Computed values

Q: What does DFT (LDA) give for Ga4TeS3 in Cm?
A: The effective mass of electrons is 0.18 m₀.

Q: What does DFT (PBEsol) give for calcium magnesium indium oxide (Ca2MgInO) in P4/mmm?
A: The formation energy per atom is -1.3 eV per atom.

Q: What does r2SCAN+rVV10+SOC give for Zr replacing Al in rhombohedral AlBiO3 (1-in-8 replacement)?
A: The substitution energy E_sub is 0.4 eV.

Q: What does MS-PBEl give for a neutral W vacancy in W2Si in I4/mcm (24-atom cell, Si-rich) (remark: doubtful: it includes the strain energy of another functional's geometry)?
A: The ΔEf is 1.8 eV.